DFT results

Within PET-OMat-S (machine-learned potential), the Y-Sc-Al compound YScAl$_{6}$ (space group P$\bar{6}$m2) is found to have an enthalpy of formation of -0.4 eV atom⁻¹.
Within PBEsol, CaCdO2 (space group R-3m) is found to have an enthalpy of formation of -2.1 eV atom⁻¹.